Crystal, Symmetry, System, Method, Remark, Result, experimental value
monoclinic Zn2SbN3, Cc, (010) face, r2SCAN+rVV10, -, specific surface energy 1.8 J/m^2, -
Mn2FeNiAl4, C2/m, -, r2SCAN, -, largest atomic magnetic moment 3.16 Bohr magnetons; saturation magnetic polarisation Js 0.00 T; Fermi-level spin polarization magnitude 0.00 %; FM stabilisation energy against the most favourable competing order -62 meV per magnetic atom, -
tetragonal La4Au2Bi, I-42d, "V_{Bi}× defect, under bismuth-rich conditions", r2SCAN+rVV10, -, energy of formation 3.1 eV, -
monoclinic Zn3V2O8, P21/c, -, r2SCAN+U, -, volumetric mass density 4.08 g/cm³; ΔE vs. competing phases 19 meV atom⁻¹, Zn3V2O8 (Cmce): density = 5000 kg/m³
YCoSi, P4/nmm, -, r2SCAN, -, mean atomic volume 17 A^3/atom, -
monoclinic YCI, P21/c, -, rev-vdW-DF2, -, ΔHf -0.9 eV atom⁻¹, -
LaPt2B, P4/nmm, -, r2SCAN, -, net spin moment 0.0 μ_B/atom, -
tetragonal Mg2Hg8SeS9, P-4, -, an optimally tuned hybrid with spin-orbit coupling, -, computed bandgap energy 1.3 eV, -
rocksalt MgS, -, -, DD-r2SCANH, -, DD-r²SCANH Eg(min. direct) − Eg(fundamental) 1.17 eV, -
monoclinic Cu2CdSnSe3S, Cm, -, HSE06, -, computed bandgap energy 0.7 eV, -
monoclinic Ce2ZnZr5N10, Cm, -, r2SCAN, -, mean atomic volume 13 A^3/atom, -
monoclinic Cu16Cd8Sn7TcTe24Se8, Cm, -, r2SCAN+rVV10, the magnetic order is undecided, net spin moment 0.0 μ_B/atom, -
trigonal Zn2NiWRe2O14, P-31c, -, r2SCAN+rVV10, -, ΔHf -1.7 eV atom⁻¹, -
monoclinic SiTeSe, Cc, -, HSE06, -, computed bandgap energy 2.2 eV, -
tetragonal GaB3As4, I-42m, -, HSE06, -, computed minimum direct energy gap 1.61 eV, -
monoclinic TaSe3, P21/m, -, r2SCAN+D4, -, mean atomic volume 22 A^3/atom, -